Computed values

Q: What does ωB97M-V//ωB97X-D3(BJ) give for gaseous SbMe2(OSiMe3) (name: dimethyl(trimethylsiloxo)antimony) (remark: the ion is at best metastable)?
A: The Sb 5p component of the MO hosting the attached electron after geometry relaxation of the anion is 75 %, the O 2p component of the MO hosting the attached electron after geometry relaxation of the anion is 13 %, the excess-electron orbital weight outside the occupied free-atom shells (relaxed anion) is 5 % and the r_rms of the extra electron's orbital in the relaxed anion is 2.2 angstrom.